Calculated properties

r2SCAN-D4//ωB97X-D3(BJ) predicts that gaseous MnCp(CO)(PH3)⁺ (sextet, cation of: carbonyl(cyclopentadienyl)(phosphine)manganese) (remark: a ground state's spin is unsure) has an electronic energy of the quartet relative to the sextet of -0.44 eV.